Calculated properties

Formula  Space group  System  Method  Defect's formation energy in mid-gap, under the growth that favours it [eV]
monoclinic MgZnZrSiN4  Pc  C at the N position (C(N))  the study of a defect (r2SCAN, against HSE06's band edges)  2.45
monoclinic As4S4  C2/c  Ge at the As position (Ge(As))  the study of a defect (r2SCAN+rVV10, against HSE06's band edges)  0.86